Crystal & Symmetry & Theory & Result \\
\hline
Cs3NiH5 & P4/mbm & r2SCAN & electron DOS mass m_de 1.5 m_e; effective density of states in the conduction band at 300 K 4.7e+19 per cm³; gap to the next-higher conduction band 0.00 eV; effective mass of a hole (m*_h) 12 m_e; m_h* (DOS) 12 m_e; valence-band effective DOS at 300 K 1e+21 per cm³ \\
FrAmO2(NO3)3 & R-3c & r2SCAN & O 2p electron count per atom (filled states) 4.4; centroid of the occupied O 2p PDOS (E_VBM = 0) -2.61 eV \\
Sr2ZnS3 & Pnma & r2SCAN & energy offset between the first and second valence bands 0.00 eV \\
ordered NiPSe1.5S1.5 & P1 & r²SCAN+rVV10 & pressure coefficient of the band gap dE_g/dP -48.2 meV/GPa; calculated volume deformation potential of the band gap a_V 1.36 eV; calculated a_V (lowest direct gap) 1.31 eV; d ln μ/d ln V of the magnetic moment μ 0.13; incompressibility K 28.2 GPa \\
SrLa2Sn2 & P4/mbm & r2SCAN & product of resistivity and electron mean free path along the least favourable axis 140 ×10⁻¹⁶ Ω m² \\
Y3Co2In3 & Amm2 & r2SCAN & DOS(E_F) 0.59 per eV per atom \\
LiPdRhF6 & P-31c & r2SCAN & Pd 4d electron count per atom (filled states) 8.3; centroid of the occupied Pd 4d PDOS (E_VBM = 0) -1.94 eV; Rh 4d electron count per atom (filled states) 7.1; centroid of the occupied Rh 4d PDOS (E_VBM = 0) -1.93 eV; F 2p electron count per atom (filled states) 5.6; centroid of the occupied F 2p PDOS (E_VBM = 0) -4.52 eV \\
Ti3Fe2Co & P-3m1 & r2SCAN & magnetic moment at the Co site 1.29 μ_B \\